DFT results

DFT (PBEsol) gives Ga3Al3P2As4 in P3m1 an orientationally averaged effective hole mass (harmonic average) of 0.209 m₀, a polycrystalline shear modulus in the Voigt-Reuss-Hill approximation of 42.51 GPa, an isotropic Young's modulus in the Voigt–Reuss–Hill (VRH) scheme of 107.3 GPa, a C11 of 137.9 GPa and a C12 of 50.34 GPa.

DFT (r2SCAN) predicts that LuCsS2O8 in #164 (remark: doubtful) has an orientationally averaged effective hole mass (harmonic average) of 4.863 m₀.

DFT (r2SCAN) predicts that Mg2GeS4 in #227 (remark: doubtful) has an orientationally averaged effective hole mass (harmonic average) of 0.412 m₀.

rev-vdW-DF2 predicts that Sr2CsF5 in #139 (remark: doubtful) has an orientationally averaged effective hole mass (harmonic average) of 3.435 m₀.

r²SCAN+D3(BJ) predicts that SnZn2Se4 in #121 has an orientationally averaged effective hole mass (harmonic average) of 0.401 m₀.

DFT (r2SCAN) gives Sr2Al3Ga5S14 in P1 (remark: doubtful) an orientationally averaged effective hole mass (harmonic average) of 1.169 m₀.

DFT (r2SCAN) predicts that KAgZn3S4 in Cm (remark: doubtful) has an orientationally averaged effective hole mass (harmonic average) of 1.175 m₀.

DFT-LDA predicts that Sr2Li3NaTe4 in #8 has an orientationally averaged effective hole mass (harmonic average) of 0.427 m₀.

SOGGA predicts that In4GaP4As in Imm2 has an orientationally averaged effective hole mass (harmonic average) of 0.111 m₀.

r²SCAN+rVV10 gives Ga6P3SbAs2 in Cm an orientationally averaged effective hole mass (harmonic average) of 0.200 m₀ and a mixing enthalpy with respect to Cm Ga2PAs and Cm Ga2PSb of 13.91 meV atom⁻¹.

DFT-LDA predicts that Ca8N2Bi2TeSe in #38 has an orientationally averaged effective hole mass (harmonic average) of 0.211 m₀.

DFT (r2SCAN) predicts that K2GeF2Cl4 in #139 (remark: doubtful) has an orientationally averaged effective hole mass (harmonic average) of 1.335 m₀.

TM predicts that V2YLaO8 in #119 (remark: doubtful) has an orientationally averaged effective hole mass (harmonic average) of 4.088 m₀.

DFT (r2SCAN) predicts that OsTaLiGe in #216 has an orientationally averaged effective hole mass (harmonic average) of 0.473 m₀.

DFT (r2SCAN) gives gallium vanadate in #12 (remark: doubtful: two programs disagree under PBEsol) an orientationally averaged effective hole mass (harmonic average) of 2.029 m₀.

hybrid DFT (HSE06) gives Rb5AgO2Te in P4/mmm (remark: doubtful) an orientationally averaged effective hole mass (harmonic average) of 2.015 m₀.

PBEsol+D3 predicts that Al2Ba2O5 in #121 has an orientationally averaged effective hole mass (harmonic average) of 2.071 m₀.

DFT (r2SCAN) predicts that Ga2AgLiSe4 in #82 has an orientationally averaged effective hole mass (harmonic average) of 0.481 m₀, a Γ-point frequency of the computational cell's topmost phonon branch of 325.8 1/cm and a mixing enthalpy with respect to I-42d AgGaSe2 and I-42d LiGaSe2 of -1.049 meV atom⁻¹.

DFT-LDA predicts that AgLi2AsS4 in #121 has an orientationally averaged effective hole mass (harmonic average) of 1.313 m₀.

DFT (PBEsol) gives SnTaAsO6 in P312 an orientationally averaged effective hole mass (harmonic average) of 1.381 m₀.

rVV10 gives Mo2WSTe5 in #8 an orientationally averaged effective hole mass (harmonic average) of 1.299 m₀, a polycrystalline shear modulus in the Voigt-Reuss-Hill approximation of 24.34 GPa, an isotropic Young's modulus in the Voigt–Reuss–Hill (VRH) scheme of 60.70 GPa, a Γ-point frequency of the computational cell's topmost phonon branch of 338.5 1/cm and a polycrystalline Poisson's ratio ν (Hill average) of 0.247.

DFT (PBEsol) predicts that AlIrHfCa in #216 (remark: doubtful: two programs disagree under PBEsol) has an orientationally averaged effective hole mass (harmonic average) of 0.631 m₀.

DFT (PBEsol) predicts that Zn3SnSe4 in #160 has an orientationally averaged effective hole mass (harmonic average) of 0.451 m₀.

DFT (PBEsol) gives K3Cu3Sb2 in R-3m (remark: doubtful) an orientationally averaged effective hole mass (harmonic average) of 0.592 m₀.

DFT (r2SCAN) gives PbBaF2Br2 in #99 (remark: doubtful) an orientationally averaged effective hole mass (harmonic average) of 1.935 m₀.

rVV10 gives Ge2Bi2STe4 in #160 an orientationally averaged effective hole mass (harmonic average) of 1.540 m₀, a polycrystalline shear modulus in the Voigt-Reuss-Hill approximation of 9.83 GPa, an isotropic Young's modulus in the Voigt–Reuss–Hill (VRH) scheme of 26.80 GPa, a C11 of 55.50 GPa and a C12 of 32.68 GPa.

DFT (r2SCAN) predicts that KFr2IBr2 in #12 (remark: doubtful) has an orientationally averaged effective hole mass (harmonic average) of 2.078 m₀.

DFT (PBEsol) predicts that AlZnIrTi in #216 has an orientationally averaged effective hole mass (harmonic average) of 0.655 m₀, a polycrystalline shear modulus in the Voigt-Reuss-Hill approximation of 49.47 GPa, an isotropic Young's modulus in the Voigt–Reuss–Hill (VRH) scheme of 136.2 GPa, a C11 of 198.4 GPa and a C12 of 177.2 GPa.

BLYP predicts that HgMgS2 in #122 has an orientationally averaged effective hole mass (harmonic average) of 0.499 m₀.

hybrid DFT (HSE06) gives lead metaniobate in #12 (remark: doubtful) an orientationally averaged effective hole mass (harmonic average) of 0.718 m₀.

DFT (PBEsol) predicts that Ag2B2SeTe3 in #5 has an orientationally averaged effective hole mass (harmonic average) of 0.189 m₀.

DFT (r2SCAN) gives Pd2RbK3O4 in #8 (remark: doubtful) an orientationally averaged effective hole mass (harmonic average) of 2.031 m₀.